Calculated properties

| formula | space group | functional | result |
|---|---|---|---|
| CdMgGe2As4 | I-4, No. 82 | r²SCAN | volumetric mass density 4.84 g/cc; signed distance to the hull of all other phases (positive above) 3 meV per atom; cohesive energy 3.01 eV atom⁻¹ |
| Al3CuEr3Si2 | P-62m, No. 189 | LDA | volumetric mass density 7.34 g/cc; signed distance to the hull of all other phases (positive above) -32 meV per atom; electronic density of states at the Fermi level N(E_F) 0.42 per eV per atom |
| MoEuO4 | I41/a, No. 88 | r²SCAN | volumetric mass density 6.22 g/cc; signed distance to the hull of all other phases (positive above) -117 meV per atom; cohesive energy 5.97 eV atom⁻¹ |
| CdAlSbSe | I212121 | r²SCAN | volumetric mass density 4.87 g/cc; signed distance to the hull of all other phases (positive above) 41 meV per atom; cohesive energy 2.94 eV atom⁻¹ |
| Cu12CO16P3 | P3m1, No. 156 | r²SCAN | volumetric mass density 5.27 g/cc; signed distance to the hull of all other phases (positive above) 132 meV per atom; cohesive energy 4.55 eV atom⁻¹; electronic density of states at the Fermi level N(E_F) 0.30 per eV per atom |
| MgPb2TeO6 | C2/m, No. 12 | r²SCAN+U | volumetric mass density 8.61 g/cc |
| Ni3Ba2N2 | Aea2, No. 41 | r²SCAN | volumetric mass density 5.90 g/cc; signed distance to the hull of all other phases (positive above) 18 meV per atom; cohesive energy 4.44 eV atom⁻¹; electronic density of states at the Fermi level N(E_F) 0.37 per eV per atom |
| Zr3Cu4Si4 | Immm | r²SCAN | volumetric mass density 6.51 g/cc; signed distance to the hull of all other phases (positive above) -7 meV per atom; cohesive energy 5.28 eV atom⁻¹; electronic density of states at the Fermi level N(E_F) 0.43 per eV per atom |